DFT results

With DFT-LDA, we obtain for Mo4S3Se3Te2 (space group Pm) (remark: doubtful: it includes the strain energy of another functional's geometry) an enthalpy of mixing ΔH_mix from the Pm end members Mo4S3Te5 and Mo4S3Se5 of 5.270 meV/atom.